DFT results

When AlP2Sc (space group P3m1, #156) is calculated with r²SCAN+rVV10, the formation energy per atom is -1.16 eV/atom.
When As2InRu (space group P4/mbm, #127) is calculated with r²SCAN+rVV10, the formation energy per atom is -0.17 eV/atom.
When Au2Ir2Te5 (space group P21/m, #11) is calculated with r²SCAN+rVV10, the formation energy per atom is -0.22 eV/atom.
When perovskite praseodymium cobaltate (space group Pnma, #62) is calculated with DFT (r2SCAN), the formation energy per atom is -2.49 eV/atom.
We ran r²SCAN+rVV10 on RhSbSe5Zr (space group P2/m, #10) and found that its formation energy per atom is -0.71 eV/atom.
When BaTi2O4 (space group P4/mmm) is calculated with r²SCAN+U, the formation energy per atom is -3.16 eV/atom.
When HfNZn (space group P4/nmm, #129) is calculated with DFT (r2SCAN), the formation energy per atom is -1.03 eV/atom.
When RhTaZn (space group P4/nmm, #129) is calculated with DFT (r2SCAN), the formation energy per atom is -0.48 eV/atom.
We ran rev-vdW-DF2 on elemental sulfur (S) (space group R-3m, #166) and found that its formation energy per atom is 0.05 eV/atom. In experiments on S (β (monoclinic), P21/c), the formation enthalpy is 0.3 kJ/mol.
When AlMo5O9 (space group P-3, #147) is calculated with r²SCAN+U, the formation energy per atom is -2.14 eV/atom.
When O5Sc2Sr2 (space group C2/m, #12) is calculated with DFT (r2SCAN), the formation energy per atom is -3.42 eV/atom.
When AgMg2O8P2 (space group I4cm, #108) is calculated with DFT (r2SCAN), the formation energy per atom is -2.34 eV/atom.